Calculated properties

* Al₃Ga₂P₄As (Imm2, no. 44): HSE06 calculated minimum direct band gap 2.266 eV
* GaN (gallium nitride) (P4₂/mnm, no. 136): evGW@r²SCAN calculated minimum direct band gap 3.487 eV; vs experiment: GaN (wurtzite, P63mc): band gap = 3.42 eV